Computed values

Formula; Symmetry; System; Method; Remark; Theoretical VBM–CBM gap [eV]; experimental value
MgGa₄P₄S; R3m, rhombohedral; -; r2SCAN; -; 1.64; -
PbNbP₂O₈; C2/m, monoclinic; fixed BaNbP₂O₈ cell; PBEsol+DMFT; -; 0.65; -
BaPt₄Ga; F4̄3m, cubic; -; rSCAN; -; 0.00; -
BaSrF2Br2; P4mm; -; HSE06; -; 6.13; -
CsNaPdH2; I4mm; -0.75% biaxial strain in the (001) plane; HSE06; -; 0.82; -
LaAlSeS; Pm, monoclinic; (001) in-plane biaxial strain of -0.8%; r2SCAN; -; 0.48; -
Cu2AlBSe4; I-4; -3% uniaxial strain along [001]; LDA; -; 1.28; -
CsNa₂SbSe₄; I4̄2m, tetragonal; -; HSE06; -; 2.64; -
Pd₃Pt₃GeSi₂; P6̄, hexagonal; -; BEEF-vdW; -; 0.00; -
HfMoS₃Te; P3m1, trigonal; -; BEEF-vdW; -; 0.00; -
IrAlCu2; P4mm; -; HSE06; -; 0.00; -
NaCl-type CdS; -; (110) in-plane biaxial strain of -1%; PBEsol; doubtful: the gap is so narrow that the bands may be crossed or inverted; 0.04; unstrained CdS (wurtzite, zincblende): band gap 2.42 eV (300 K, direct)
HfCuNi; I4mm, tetragonal; -; M06-SX; -; 0.00; -
t-ZrO₂; -; -; HSE06; -; 5.67; band gap 5.8 eV (tetragonal)
PbSn4Te5; R-3m; -; PBEsol; -; 0.00; -
CsSnCl3; Pnma; -; r2SCAN; -; 3.47; CsSnCl3 (phase not stated): band gap 2.8 eV
alpha-NaFeO2-type SrHfN₂; -; (0001) in-plane biaxial strain of -2%; HSEsol; -; 0.93; -
CaLaNO; R3m, rhombohedral; -; DD-RSH-CAM; -; 3.52; -
Al6TeSe5; C2/m; -; LDA; -; 0.00; -
InAlN₂; P3m1, trigonal; +0.5% strain applied along the [0001] axis; HSE06@PBE; -; 2.01; Al0.5In0.5N (alloy, wurtzite, P63mc): optical gap 2.56 eV (film, sputtered on sapphire, degenerate n-type 10^20-10^21 cm-3, Burstein-Moss shifted)
Mg₅S₃SeTe; Imm2, orthorhombic; sheared by +2.25% between the [100] and [010] axes; LDA; -; 1.70; -
YPtSn; P63mc; -; SCAN+rVV10; -; 0.00; -
Ag₂CdVTe₄; I4̄2m, tetragonal; -1% strain applied along the [001] axis; HSE06; -; 0.00; -
Hg₂Zn₄S₅Se; R3m, rhombohedral; -; vdW-DF-cx; -; 0.58; -
InGaB₄N₆; Cm, monoclinic; -; vdW-DF-cx; -; 0.53; -
SnSi₇; Cm, monoclinic; (001) in-plane biaxial strain of -1.6%; optB86b-vdW; doubtful: the gap is so narrow that the bands may be crossed or inverted; 0.10; -
RuPdNi₂; P4/mmm, tetragonal; fixed MnPdNi₂ cell; HSE06; doubtful: it relaxed to a cell whose proportions differ from the given one's by over 8%; 0.00; -
Ca2NiAuIn4; Amm2; -; HSE06; -; 0.00; -
HfWTi2C4; Pmmm; -; optB88-vdW; -; 0.00; -
L12 Ni3Co; Pm-3m; -; OFR2; -; 0.00; -
KAuCl₂; C2/m, monoclinic; -; DD-PBE0; -; 7.32; -
Cd₂ZnSeS₂; Cmc2₁, orthorhombic; -; HSE06; -; 2.21; -